Simulation summary

the C vacancy (V_C) near the SiO₂/4H-SiC(11-20) interface (6.9 Å into the 4H-SiC from interface 1, at a site bonded to 4 Si) was studied in HSE (remark: one site in one model; a metastable level; this method missed its lab check), where its 0/-1 CTL referenced to the 4H-SiC VBM equals 2.82 eV, its 0/-1 charge-transition level with respect to the 4H-SiC CBM, positive below it equals 0.32 eV, its 0/-1 trap level above the valence band edge of amorphous SiO₂ equals 5.20 eV, its energy from the 0/-1 transition level up to the amorphous SiO₂ CBM equals 2.28 eV, its -1/-2 CTL referenced to the 4H-SiC VBM equals 2.68 eV and its -1/-2 charge-transition level with respect to the 4H-SiC CBM, positive below it equals 0.46 eV.